{"formula": "amorphous InGaO_x (In/Ga = 3/1)", "case": "nearest metal to an H on metal at an O vacancy holding one H (charge -1; with two electrons trapped on metals)", "xc": "r2SCAN ΔSCF", "remark": "not checked against measurements; a learned potential made the glass; without the cell's charged background, about 0.2 eV higher per unit of positive charge; most sites may ionize in a larger cell; some sites aren't minima in HSE06; most sites are probably less stable than at charge +1", "average In 3d binding energy shift for 7 sites occupied by In, with respect to the In average in the defect-free film [eV]": -0.02, "lowest In 3d binding energy shift among 7 In sites with respect to the In average in the defect-free film [eV]": -0.51, "In 3d core-level shift (CLS) from the mean In 3d BE of the defect-free film, maximum across the 7 sites that are In [eV]": 0.51, "mean In 3d binding-energy shift of the 3 sites coordinated by 4 O and 1 H, referenced to the mean for In in the defect-free film [eV]": 0.02, "mean In 3d binding-energy shift of the 4 sites coordinated by 5 O and 1 H, referenced to the mean for In in the defect-free film [eV]": -0.05}
{"formula": "indium(III) phosphide (InP)", "case": "N_{P}-O_{P} pair, charge +1, atom: In with 1 N at 2.19 Å and 2 P at 2.54 Å, 2.2 Å from the defect", "xc": "PBEsol ΔSCF on r2SCAN geometries", "remark": "such values missed their lab check, which had only other elements; one k-point can split like atoms by about 0.3 eV; less sure, as charge may have moved towards the hole", "In 3d core-level binding energy shift from the defect-free crystal [eV]": 0.80}